Computed values

Compound; Symmetry; System; Functional; Result; lab value
Ag2HfK2Te4; C222; -; r2SCAN+rVV10; E_form -0.83 eV per atom; -
IrPdSc2; Fm-3m; -; GGA-PBE; net magnetization 0.00 μ_B/atom; -
orthorhombic Se2Si; -; -; r2SCAN+rVV10; "volumetric mass density 3.68 g cm⁻³; energy above the convex hull of competing phases 15 meV per atom; atomisation energy per atom 3.90 eV per atom"; "density = 3.65 g/cm³; Se2Si (phase not stated): cohesive energy = 3.61 eV per atom (heats of formation)"
half-Heusler CoNbSb; F-43m; -; GGA-PBE; net magnetization 0.00 μ_B/atom; -
OsTeTh; F-43m; -; r²SCAN; cell volume per atom 25.3 Å^3/atom; -
K2S3Ti; C2/c; -; GGA-PBE; cell volume per atom 27.2 Å^3/atom; -
Cl3NaV; P312; -; r2SCAN+U; "max. atomic moment 2.52 μB; saturation magnetization 0.00 T; FM stabilisation energy against the most favourable competing order -13.1 meV per magnetic atom"; -
AlMn3N; Pm-3m; -; r²SCAN; net magnetization 0.00 μ_B/atom; -
Br9Mo2Tl3; P1; -; r2SCAN+rVV10; "volumetric mass density 6.08 g cm⁻³; energy above the convex hull of competing phases -10 meV per atom; atomisation energy per atom 3.17 eV per atom"; -
Mg3Au; P42/mnm; -; r²SCAN; E_form -0.35 eV per atom; -
Fe3Rh7; Cmmm; -; r²SCAN; E_form -0.10 eV per atom; -
B3GeNa2; R-3m; -; r2SCAN+rVV10; E_form -0.09 eV per atom; -
AgNaS; Fddd; -; GGA-PBE; theoretical minimum direct energy gap 1.99 eV; -
Ca5I2Se4; P-3m1; -; r2SCAN+rVV10; net magnetization 0.00 μ_B/atom; -
Ru2Sc; Fd-3m; -; r²SCAN; E_form -0.36 eV per atom; -
SSe2Zr; Pnma; compare: elements; GGA-PBEsol; "PBEsol equilibrium volume 22.12 Å^3/atom; PBEsol formation enthalpy ΔH_f at 0 K -1.180 eV per atom"; -
Ca3N4Zn; P4/mmm; -; r²SCAN; net magnetization 0.00 μ_B/atom; -
K2NiF4-type F4K2Zn; -; -; r²SCAN; theoretical band gap 5.11 eV; -
AlCs2F6Na; R-3m; -; GGA-PBE; theoretical minimum direct energy gap 6.68 eV; -
Br4HgTl2; Pbam; -; r2SCAN+rVV10; "shear elastic modulus 7 GPa; Young modulus 19 GPa"; -
LiRhPdAs; P4/nmm; -; r²SCAN; "volumetric mass density 8.92 g cm⁻³; atomisation energy per atom 4.04 eV per atom; density of states at the Fermi energy 0.25 per eV per atom"; -
AgInTe4Tl4; I222; -; HSE; theoretical band gap 0.90 eV; -
IrK2LaO6; Fm-3m; -; r²SCAN; "max. atomic moment 0.69 μB; saturation magnetization 0.00 T; absolute spin polarisation at the Fermi level 0.0 %; FM stabilisation energy against the most favourable competing order -20.7 meV per magnetic atom"; -
F3PbRb; Pna21; -; r2SCAN+rVV10; E_form -2.71 eV per atom; -